Simulation summary

r²SCAN+rVV10 predicts that K$_{2}$Tl$_{3}$GaBr$_{6}$ [C2/m, No. 12] has an electrons per atom (filled shells, K 3p) of 6.0, a band centre from the valence band top (filled shells, K 3p) of -12.84 eV, an electrons per atom (filled shells, Tl 6s) of 1.9, a band centre from the valence band top (filled shells, Tl 6s) of -3.98 eV, an electrons per atom (filled shells, Tl 6p) of 0.8 and an electrons per atom (filled shells, Ga 4s) of 1.9. r²SCAN+rVV10 predicts that C12H14BrCuN2 [P-1] has an electrons per atom (filled shells, C 2p) of 2.7, a band centre from the valence band top (filled shells, C 2p) of -6.05 eV, an electrons per atom (filled shells, Br 4p) of 5.7 and a band centre from the valence band top (filled shells, Br 4p) of -2.09 eV. r²SCAN+rVV10 predicts that (Cl3)(AsF6) [P21/c] has an electrons per atom (filled shells, As 4s) of 0.6, a band centre from the valence band top (filled shells, As 4s) of -9.60 eV, an electrons per atom (filled shells, As 4p) of 0.9, a band centre from the valence band top (filled shells, As 4p) of -5.75 eV, an electrons per atom (filled shells, Cl 3p) of 4.5 and a band centre from the valence band top (filled shells, Cl 3p) of -2.84 eV. r²SCAN+rVV10 gives Cs2ReOCl5 [I4mm] an electrons per atom (filled shells, Cs 5p) of 6.0, a band centre from the valence band top (filled shells, Cs 5p) of -7.77 eV, an electrons per atom (filled shells, Re 5d) of 4.7, a band centre from the valence band top (filled shells, Re 5d) of -4.31 eV, an electrons per atom (filled shells, O 2p) of 4.5 and a band centre from the valence band top (filled shells, O 2p) of -5.78 eV. r²SCAN+U predicts that Y$_{2}$MnCrO$_{6}$ [P2$_{1}$/c, No. 14] has an electrons per atom (filled shells, O 2p) of 5.0 and a band centre from the valence band top (filled shells, O 2p) of -3.78 eV. DFT-r2SCAN gives CaMg$_{7}$Ni$_{5}$ [Imm2, No. 44] an electrons per atom (filled shells, Ni 3d) of 9.1 and a band centre from the Fermi level (filled shells, Ni 3d) of -1.51 eV. DFT-r2SCAN predicts that RbBi(SeO4)2 [R-3] has an electrons per atom (filled shells, Se 4p) of 1.4, a band centre from the valence band top (filled shells, Se 4p) of -5.41 eV, an electrons per atom (filled shells, O 2p) of 4.9 and a band centre from the valence band top (filled shells, O 2p) of -2.40 eV. r²SCAN+rVV10 gives Cs3Cd2GeBr9 [P-3m1] an electrons per atom (filled shells, Cs 5p) of 6.0, a band centre from the valence band top (filled shells, Cs 5p) of -7.44 eV, an electrons per atom (filled shells, Cd 4d) of 10, a band centre from the valence band top (filled shells, Cd 4d) of -8.17 eV, an electrons per atom (filled shells, Ge 4s) of 1.9 and a band centre from the valence band top (filled shells, Ge 4s) of -6.34 eV. DFT-r2SCAN predicts that Ti$_{3}$Ir$_{2}$Ga [P4/mmm, No. 123] has an electrons per atom (filled shells, Ti 3d) of 2.8, a band centre from the Fermi level (filled shells, Ti 3d) of -2.39 eV, an electrons per atom (filled shells, Ir 5d) of 7.9, a band centre from the Fermi level (filled shells, Ir 5d) of -3.63 eV, an electrons per atom (filled shells, Ga 4s) of 1.2 and a band centre from the Fermi level (filled shells, Ga 4s) of -6.74 eV. DFT-r2SCAN gives MnAu$_{8}$In$_{2}$ [Immm, No. 71] an electrons per atom (filled shells, Mn 3d) of 5.4, a band centre from the Fermi level (filled shells, Mn 3d) of -3.62 eV, an electrons per atom (filled shells, Au 5d) of 9.7, a band centre from the Fermi level (filled shells, Au 5d) of -4.73 eV, an electrons per atom (filled shells, In 5s) of 1.4 and a band centre from the Fermi level (filled shells, In 5s) of -5.80 eV. DFT-r2SCAN gives Pd4Cu4Au [I4/mmm] an electrons per atom (filled shells, Pd 4d) of 9.4, a band centre from the Fermi level (filled shells, Pd 4d) of -2.57 eV, an electrons per atom (filled shells, Cu 3d) of 9.8, a band centre from the Fermi level (filled shells, Cu 3d) of -2.35 eV, an electrons per atom (filled shells, Au 5d) of 9.7 and a band centre from the Fermi level (filled shells, Au 5d) of -4.51 eV. r²SCAN+U gives CoFeRhO4 [P4122] an electrons per atom (filled shells, O 2p) of 5.1 and a band centre from the valence band top (filled shells, O 2p) of -4.56 eV. DFT-r2SCAN predicts that Sc$_{4}$Ir$_{2}$Ga [R-3m, No. 166] has an electrons per atom (filled shells, Ga 4p) of 2.8 and a band centre from the Fermi level (filled shells, Ga 4p) of -2.52 eV. DFT-r2SCAN gives Sc$_{2}$MgIn$_{3}$ [Cmmm, No. 65] an electrons per atom (filled shells, Sc 3d) of 2.0, a band centre from the Fermi level (filled shells, Sc 3d) of -1.24 eV, an electrons per atom (filled shells, In 5s) of 1.2, a band centre from the Fermi level (filled shells, In 5s) of -5.58 eV, an electrons per atom (filled shells, In 5p) of 2.5 and a band centre from the Fermi level (filled shells, In 5p) of -2.57 eV. DFT-r2SCAN predicts that CeSn$_{3}$ [Pm-3m, No. 221] has an electrons per atom (filled shells, Ce 5d) of 2.4, a band centre from the Fermi level (filled shells, Ce 5d) of -3.01 eV, an electrons per atom (filled shells, Ce 4f) of 1.2, a band centre from the Fermi level (filled shells, Ce 4f) of -0.45 eV, an electrons per atom (filled shells, Sn 5s) of 1.5 and a band centre from the Fermi level (filled shells, Sn 5s) of -7.11 eV. r²SCAN+rVV10 gives RbCeAuSe$_{3}$ [Cmcm, No. 63] an electrons per atom (filled shells, Rb 4p) of 6.0, a band centre from the valence band top (filled shells, Rb 4p) of -10.66 eV, an electrons per atom (filled shells, Ce 5d) of 2.2, an electrons per atom (filled shells, Ce 4f) of 1.1, a band centre from the valence band top (filled shells, Ce 4f) of -0.78 eV and an electrons per atom (filled shells, Au 5d) of 9.6. r²SCAN+rVV10 predicts that Sr$_{2}$Pd$_{3}$BiSb$_{4}$ [P-4m2, No. 115] has an electrons per atom (filled shells, Pd 4d) of 9.4, a band centre from the Fermi level (filled shells, Pd 4d) of -3.18 eV, an electrons per atom (filled shells, Bi 6s) of 1.9, a band centre from the Fermi level (filled shells, Bi 6s) of -10.84 eV, an electrons per atom (filled shells, Bi 6p) of 3.0 and a band centre from the Fermi level (filled shells, Bi 6p) of -3.93 eV. r²SCAN+rVV10 gives RbZnSbBr$_{6}$ [P312, No. 149] an electrons per atom (filled shells, Sb 5p) of 2.1, an electrons per atom (filled shells, Br 4p) of 5.5 and a band centre from the valence band top (filled shells, Br 4p) of -1.90 eV. DFT-r2SCAN gives PbSc2NpO8 [Cmmm] an electrons per atom (filled shells, Np 6d) of 1.6, a band centre from the valence band top (filled shells, Np 6d) of -3.71 eV, an electrons per atom (filled shells, Np 5f) of 3.6, a band centre from the valence band top (filled shells, Np 5f) of -1.64 eV, an electrons per atom (filled shells, O 2p) of 4.8 and a band centre from the valence band top (filled shells, O 2p) of -2.39 eV. r²SCAN+U gives Sr$_{2}$Cu$_{2}$FeAlO$_{7}$ [Ima2, No. 46] an electrons per atom (filled shells, Cu 3d) of 9.2, a band centre from the valence band top (filled shells, Cu 3d) of -3.57 eV, an electrons per atom (filled shells, Fe 3d) of 5.7, a band centre from the valence band top (filled shells, Fe 3d) of -4.98 eV, an electrons per atom (filled shells, Al 3p) of 0.7 and a band centre from the valence band top (filled shells, Al 3p) of -4.19 eV. DFT-r2SCAN gives La2ScAg [P4mm] an electrons per atom (filled shells, La 5d) of 2.4, a band centre from the Fermi level (filled shells, La 5d) of -1.03 eV, an electrons per atom (filled shells, La 4f) of 0.1, a band centre from the Fermi level (filled shells, La 4f) of -0.68 eV, an electrons per atom (filled shells, Sc 3d) of 1.7 and a band centre from the Fermi level (filled shells, Sc 3d) of -1.08 eV. DFT-r2SCAN predicts that SrCa$_{5}$Ag$_{6}$ [P2/m, No. 10] has an electrons per atom (filled shells, Ag 4d) of 9.9 and a band centre from the Fermi level (filled shells, Ag 4d) of -5.03 eV. DFT-r2SCAN gives Fe6 Ga6 Ho1 [Immm] an electrons per atom (filled shells, Ga 4p) of 2.3 and a band centre from the Fermi level (filled shells, Ga 4p) of -3.52 eV. DFT-r2SCAN predicts that Pd$_{3}$Au$_{2}$B [Immm, No. 71] has an electrons per atom (filled shells, Pd 4d) of 9.2, a band centre from the Fermi level (filled shells, Pd 4d) of -3.28 eV, an electrons per atom (filled shells, Au 5d) of 9.8, a band centre from the Fermi level (filled shells, Au 5d) of -4.06 eV, an electrons per atom (filled shells, B 2p) of 2.2 and a band centre from the Fermi level (filled shells, B 2p) of -5.31 eV.